Simulation summary

r²SCAN predicts that a neutral calcium vacancy in CaIn₂ (P6₃/mmc) (Ca-rich) has a ΔE_f of 1.80 eV. r²SCAN predicts that a neutral copper vacancy in LaCuO₃ (R3̄c) (Cu-rich) has a ΔE_f of 4.02 eV.